{"compound": "rhombohedral Mg₄IrCu₂", "space_group": "R3̄m, #166", "method": "r²SCAN", "colour CIELAB (L*)": 84, "colour CIELAB (a*)": -6, "colour CIELAB (b*)": -2, "colour CIELAB (C*)": 7}
{"compound": "Pd3Cu2Au4", "space_group": "C2/m", "method": "r²SCAN", "colour CIELAB (L*)": 81, "colour CIELAB (a*)": 1, "colour CIELAB (b*)": 5, "colour CIELAB (C*)": 5}
{"compound": "Ni2CuGa", "space_group": "Pmmn", "method": "r²SCAN", "colour CIELAB (L*)": 79, "colour CIELAB (a*)": 2, "colour CIELAB (b*)": 6, "colour CIELAB (C*)": 7}
{"compound": "tetragonal SrIrN", "space_group": "P4₂/mmc, #131", "method": "r²SCAN", "colour CIELAB (L*)": 71, "colour CIELAB (a*)": 15, "colour CIELAB (b*)": -1, "colour CIELAB (C*)": 15}
{"compound": "Hf2NbB6", "space_group": "P6/mmm", "method": "r²SCAN", "colour CIELAB (L*)": 74, "colour CIELAB (a*)": -1, "colour CIELAB (b*)": -1, "colour CIELAB (C*)": 1}
{"compound": "hexagonal Sc₆NiSb₂", "space_group": "P6̄2m, #189", "method": "r²SCAN", "colour CIELAB (L*)": 70, "colour CIELAB (a*)": -1, "colour CIELAB (b*)": -1, "colour CIELAB (C*)": 1}
{"compound": "orthorhombic Y₄CuGe₈", "space_group": "Pmm2, #25", "method": "r²SCAN", "colour CIELAB (L*)": 78, "colour CIELAB (a*)": 1, "colour CIELAB (b*)": 2, "colour CIELAB (C*)": 3}
{"compound": "monoclinic Ca₃Au₂Al₄", "space_group": "C2/m, #12", "method": "r²SCAN", "colour CIELAB (L*)": 82, "colour CIELAB (a*)": 0.00, "colour CIELAB (b*)": 4, "colour CIELAB (C*)": 4}